DFT results

Crystal, Space group, Method, Result
Al3Pt4MgY2, P-4m2, DFT (r2SCAN), per-atom electron population of the occupied Y(4d) states 2.0; centroid of the occupied Y 4d PDOS (EF = 0) -2.75 eV; per-atom electron population of the occupied Pt(5d) states 9.1; centroid of the occupied Pt 5d PDOS (EF = 0) -3.98 eV; per-atom electron population of the occupied Al(3p) states 2.4; centroid of the occupied Al 3p PDOS (EF = 0) -3.48 eV
SnFe8Hf3, R3m, DFT (r2SCAN), g(EF) 0.38 per eV per atom
NaH3SSe, C2/m, r²SCAN+rVV10 shifted to the HSE06 gap, "n (λ = 589 nm, E at 11° to c) 1.60; index of refraction along b at a wavelength of 589 nm 1.73; index of refraction at 589 nm along a principal axis tilted 32° from a 1.80"
RuMgBi2O6, P21/c, DFT (r2SCAN), per-atom electron population of the occupied O(2p) states 5.0; DOS-weighted average of E − E_VBM over occupied O 2p states -3.91 eV
Ba3GeS5, Pnma, r²SCAN+rVV10, elastic stiffness C44 21.2 GPa; elastic stiffness C55 20.8 GPa; elastic stiffness C66 21.6 GPa
RhNi12Co3, P4/mmm, DFT (r2SCAN), per-atom electron population of the occupied Co(3d) states 7.7; centroid of the occupied Co 3d PDOS (EF = 0) -3.10 eV; per-atom electron population of the occupied Ni(3d) states 8.8; centroid of the occupied Ni 3d PDOS (EF = 0) -2.46 eV; per-atom electron population of the occupied Rh(4d) states 8.4; centroid of the occupied Rh 4d PDOS (EF = 0) -3.09 eV
TiMoB3, Cmcm, DFT (r2SCAN), g(EF) 0.30 per eV per atom
Np3AgLi2S8, R3m, DFT (r2SCAN), NV (300 K) 8.5e+19 cm⁻³; ΔE to next VB (same spin) 0.00 eV; energy separation between the spin-up and spin-down valence-band maxima 0.49 eV
C9H19ClN2O2S2Si, Pc, r²SCAN+rVV10, electron mass 15° off the a-axis 16 m_e; electron mass parallel to the b-axis 18 m_e
AcHgRb2F8, P-1, DFT (r2SCAN), average QTAIM charge of Rb 0.91 e; average QTAIM charge of Hg 1.61 e; average QTAIM charge of Ac 2.48 e; average QTAIM charge of F -0.74 e
PtCo3, C2/m, DFT (r2SCAN), mean Co Bader volume 10.6 Å^3; mean Pt Bader volume 16.8 Å^3
BaGa4Se7, Pmn21, r²SCAN+rVV10, me*[100] 0.18 m_e; electron effective mass along c 1.2 m_e; electron mass parallel to the b-axis 2.9 m_e